Simulation summary

ZrHfBa2N4 (space group P4/nmm, tetragonal)
functional: r²SCAN
ρ: 6.89 g/cm3
E_hull (compound itself excluded from the hull): 0 meV/atom
cohesion energy: 5.96 eV per atom

AlCu4Ni7 (space group Pmmm, orthorhombic), (103) facet
functional: RPBE
H adsorption energy (RPBE): -0.58 eV
adsorption energy of OH calculated with the RPBE functional: -0.19 eV
ΔE_H* − ΔE_OH* from RPBE: -0.39 eV

Ti8P9 (space group P6_3/mmc, hexagonal), (10-11) facet
functional: r²SCAN
electron work function: 4.5 eV

AlThBaP3 (space group Cmcm, orthorhombic)
functional: r²SCAN
calculated band gap Eg: 0.8 eV

PrCo2P2 (space group I4/mmm)
functional: r²SCAN
ρ: 6.91 g/cm3
E_hull (compound itself excluded from the hull): 1 meV/atom
total DOS at the Fermi energy: 0.47 per eV per atom

Al3NiCoNaSi (space group P4/nmm, tetragonal)
functional: r²SCAN
magnetic moment: 0.0 Bohr magnetons per atom

Mo3Ca2O8 (space group R-3m, rhombohedral), ion: Cu, by: interstitial, directions: 1
functional: a learned potential (on structures that it relaxed and DFT didn't)
MLIP migration barrier of interstitial Cu along the lowest-energy path: 3.02 eV

Ti4Ge2N3 (space group Cmce, orthorhombic)
functional: r²SCAN
formation energy from the elements: -1.3 eV per atom

SnHf2 (space group P6_3/mmc, hexagonal)
functional: r²SCAN, harmonic
min. optical phonon freq. at Γ (DFT-r2SCAN, neg. if imag.): 59 cm⁻¹
highest zone-centre mode frequency from r²SCAN, neglecting LO–TO splitting: 182 cm⁻¹
lowest r2SCAN phonon frequency at zone-boundary points q = G/2 (negative if imaginary): 52 cm⁻¹
largest imaginary phonon frequency (r2SCAN, given as negative, 0 if none): 0 cm⁻¹
ω_max (r2SCAN): 185 cm⁻¹
mean vibrational frequency from the r²SCAN functional: 121 cm⁻¹

Be3ZnSe4 (space group C2, monoclinic)
functional: r²SCAN+rVV10
shear modulus μ: 48 GPa
elastic modulus (E): 120 GPa

Rh2Rb3I9 (space group P6_3/mmc, hexagonal)
functional: HSE
calculated minimum direct band gap: 1.73 eV
calculated E_gap with SO coupling: 1.46 eV

Cs3C14 (space group P-1), (001) surface, another cut
functional: r²SCAN+rVV10
surface energy per unit area: 0.2 J/m2